First-principles data

Sr<sub>4</sub>Bi<sub>2</sub>S [I4/mmm, No. 139]; DFT-PBEsol; calculated energy band gap 0.34 eV
MnFe4Pt3Pd4 [Pmmm], +4.5% shear strain between [100] and [010]; DFT-PBEsol (remark: not the ground state); calculated energy band gap 0.00 eV
CrRh<sub>3</sub> [Pm-3m, No. 221], +1.2% uniaxial strain along [111]; DFT (r2SCAN); net magnetization 0.43 Bohr magnetons per atom
K<sub>3</sub>Mg<sub>2</sub>F<sub>7</sub> [I4/mmm, No. 139]; GW (G0W0 from HSE06); calculated E<sub>g</sub> (direct) 11.70 eV; median ħω of optical transitions 23.36 eV
Hf<sub>3</sub>Ti<sub>2</sub>In<sub>3</sub> [Immm, No. 71]; r2SCAN+SOC (remark: doubtful: it includes the strain energy of another functional's geometry); formation energy -0.22 eV per atom
V<sub>2</sub>GeO<sub>6</sub> [C2/m, No. 12], spins ferromagnetic; MS-B86bl; net magnetization 0.22 Bohr magnetons per atom
TiNb4 [I4/m]; DFT (LDA); cell volume per atom 17.0 Å3/atom
La<sub>6</sub>SbBi<sub>5</sub> [C2/m, No. 12]; SCAN; electronic density of states near the Fermi level (within about 0.4 eV) 0.159 states/eV per atom